- a Ga vacancy with added 3 H near the interface of amorphous SiO2 on amorphous InGaZnO4, 2.6 Å into the amorphous InGaZnO4 from interface 1: HSE06 (remark: one site in one model; a metastable level; the glass itself may hold the carrier; includes a wider rearrangement of the stack; this method missed its lab check) Et − Ev (+2/+1), a-InGaZnO4 2.34 eV
- defect complex of N_O and H near the interface of amorphous Al2O3 on amorphous InGaZnO4, d_int = 0.2 Å (in a-InGaZnO4, from interface #1): r2SCAN (remark: one site in one model; a metastable level in HSE06; the glass itself may hold the carrier; the passivant doesn't stay bonded at the defect; includes a wider rearrangement of the stack; the same calculation in HSE06 missed its lab check) Et − Ev (+3/+2), a-InGaZnO4 1.12 eV, Et − Ev (+2/+1), a-InGaZnO4 1.08 eV